Computed values

harmonic transition-state theory on optB88-vdW//rev-vdW-DF2 predicts that the reaction SiBrN(CH3)2* → N(CH3)2* + SiBr* on Si-terminated tetragonal MoSi2(112) (remark: the same calculation in rev-vdW-DF2 missed its lab check on barriers) has a log10 k_fwd (s⁻¹) at 200 °C of 11.7, a log10 k_fwd (s⁻¹) at 300 °C of 11.9 and a log10 k_fwd (s⁻¹) at 400 °C of 12.1.